Crystal & Symmetry & System & Functional & Remark & Quadrupole coupling eQVzz/h of ²⁷Al [MHz] & Net spin on the atom (in its Voronoi cell) [electrons] \\
\hline
α-Al2O3 & R-3c & Zr on Al's site, charge -1, spin 1, about C3 symmetry, nucleus: Al with 6 O at 1.81 to 1.99 Å, 3.63 Å from the atom with the most spin, mean of 3 alike & r2SCAN on HSE06 geometries & - & -4.26 & 0.004 \\
wurtzite AlN & P63mc & P on Al's site, charge -3, spin 1/2, about C1 symmetry, nucleus: Al with 4 N at 1.85 to 1.90 Å, 4.67 Å from the atom with the most spin & r2SCAN on HSE06 geometries & this charge is never the stable one & -3.11 & 0.007 \\